Computed values

| compound | symmetry | theory | result |
|---|---|---|---|
| orthorhombic Rb2Pt(CN)4 | Imma, no. 74 | r2SCAN+rVV10 | net spin moment 0.00 Bohr magnetons per atom |
| ScZr2Bi | I-4 | r2SCAN | modulus of rigidity (G) 40 GPa; E 102 GPa |